Simulation summary

Q: What does HSE06 on r2SCAN+rVV10 geometries give for monoclinic (P21/c) HfO2 with Y on 12.5% of the cation sites and Mo on 6.25% of the cation sites (stress-free, one quasi-random Hf26Y4Mo2O64 cell) (remark: not checked against measurements)?
A: The relative energy with respect to the ferroelectric Pca2_1 phase is -47.7 meV per formula unit.

Task: estimate the DFT (PBEsol) result for lanthanum and phosphorus co-doped Hf0.5Zr0.5O2, antipolar orthorhombic phase (Pbca), at 3.12% and 3.12% of cation sites, respectively (σ = 0, single SQS configuration, Hf15Zr15LaPO64) (remark: not checked against measurements).
Answer: relative energy with respect to the ferroelectric Pca2_1 phase 7.0 meV per formula unit

Task: estimate the DFT (r2SCAN) result for tetragonal (P42/nmc) Hf0.75Zr0.25O2 with Ba on 3.12% of the cation sites and compensating vacancies on 1.56% of the O sites (stress-free, one quasi-random Hf23Zr8BaO63 cell) (remark: the same calculation in r2SCAN+rVV10 missed its lab check; the tetragonal cell is distorted, and is tetragonal only on average).
Answer: relative energy with respect to the ferroelectric Pca2_1 phase 50.7 meV per formula unit

Q: What does r2SCAN+rVV10 give for tetragonal (P42/nmc) Hf0.5Zr0.5O2 with Ca on 3.12% of the cation sites and Ta on 6.25% of the cation sites (stress-free, one quasi-random Zr15Hf14Ta2CaO64 cell) (remark: this method missed its lab check; the tetragonal cell is distorted, and is tetragonal only on average)?
A: The relative energy with respect to the ferroelectric Pca2_1 phase is 40.4 meV per formula unit.

Q: What does r2SCAN+rVV10 give for lanthanum and molybdenum co-doped ZrO2, antipolar orthorhombic phase (Pbca), at 6.25% and 3.12% of cation sites, respectively (σ = 0, single SQS configuration, Zr29La2MoO64) (remark: not checked against measurements)?
A: The relative energy with respect to the ferroelectric Pca2_1 phase is -13.5 meV per formula unit.

Q: What does DFT (r2SCAN) give for tetragonal (P42/nmc) ZrO2 with Mg on 6.25% of the cation sites and W on 6.25% of the cation sites (stress-free, one quasi-random Zr28Mg2W2O64 cell) (remark: the same calculation in r2SCAN+rVV10 missed its lab check; the tetragonal cell is distorted, and is tetragonal only on average)?
A: The relative energy with respect to the ferroelectric Pca2_1 phase is 4.9 meV per formula unit.

Q: What does DFT-LDA give for HfO2 in the tetragonal P42/nmc structure with Ag replacing 6.25% of the cations, charge-balanced by vacancies on 4.69% of the O sites (σ = 0, single SQS configuration, Hf30Ag2O61) (remark: the same calculation in r2SCAN+rVV10 missed its lab check; the tetragonal cell is distorted, and is tetragonal only on average)?
A: The relative energy with respect to the ferroelectric Pca2_1 phase is -19.9 meV per formula unit.

Task: estimate the HSE06 on r2SCAN+rVV10 geometries result for antipolar orthorhombic (Pbca) Hf0.25Zr0.75O2 doped with 6.25 cat.% La, charge-compensated by oxygen vacancies on 1.56% of the O sites (σ = 0, single SQS configuration, Zr23Hf7La2O63) (remark: not checked against measurements).
Answer: relative energy with respect to the ferroelectric Pca2_1 phase -2.4 meV per formula unit